Simulation summary

* BiMn2ScO6 (No. 146): CHGNet 0.3.0 (machine-learned potential) lowest optical phonon at the zone centre (negative if imaginary) 103.4 cm⁻¹
* Ti4HfCN4 (No. 160): PET-OMAD-S (machine-learned potential) lowest optical phonon at the zone centre (negative if imaginary) 107.1 cm⁻¹
* YGaO3 (No. 167): GGA-PBE lowest optical phonon at the zone centre (negative if imaginary) -127.5 cm⁻¹, mean electronic relative permittivity 4.636, long-wavelength refractive index (mean over directions) 2.153, birefringence (extraordinary less ordinary index) -0.081
* Li6GeWS8 (P-42m): GGA-PBE lowest optical phonon at the zone centre (negative if imaginary) 18.02 cm⁻¹
* Cr3Ge2 (No. 187): PET-OMat-S (machine-learned potential) lowest optical phonon at the zone centre (negative if imaginary) 109.2 cm⁻¹
* ScAlSb2 (P4/mmm): SevenNet-l3i5 (machine-learned potential) lowest optical phonon at the zone centre (negative if imaginary) -55.69 cm⁻¹
* ordered MgS0.5Se0.5 (No. 123), uniaxially strained by +0.75% along [110]: MACE-MPA-0 (machine-learned potential) lowest optical phonon at the zone centre (negative if imaginary) 84.74 cm⁻¹
* MgZr2P3Cl (No. 123): GGA-PBEsol lowest optical phonon at the zone centre (negative if imaginary) 57.78 cm⁻¹
* ordered Si0.5Ge0.5O2 (No. 65): GGA-PBEsol lowest optical phonon at the zone centre (negative if imaginary) 181.5 cm⁻¹, mean electronic relative permittivity 3.886, long-wavelength refractive index (mean over directions) 1.971
* AsSb3 (No. 8): rVV10 lowest optical phonon at the zone centre (negative if imaginary) 33.63 cm⁻¹
* ordered W0.5Mo0.5O3 (No. 4): PET-OMat-S (machine-learned potential) lowest optical phonon at the zone centre (negative if imaginary) 58.35 cm⁻¹
* Ta4Co7Cu (No. 12): MACE-MPA-0 (machine-learned potential) lowest optical phonon at the zone centre (negative if imaginary) 49.42 cm⁻¹
* ordered Mg0.5Hg0.5I2 (No. 115), +1.5% biaxial strain in (001), no Poisson relaxation: PBE+D3(BJ) lowest optical phonon at the zone centre (negative if imaginary) 17.21 cm⁻¹
* YSc2InN4 (No. 123): GGA-PBE lowest optical phonon at the zone centre (negative if imaginary) 74.78 cm⁻¹
* Sr3Ti2SnO9 (No. 123): SevenNet-l3i5 (machine-learned potential) lowest optical phonon at the zone centre (negative if imaginary) -178.7 cm⁻¹
* B2NSb (P3m1): PET-OMat-S (machine-learned potential) lowest optical phonon at the zone centre (negative if imaginary) -124.2 cm⁻¹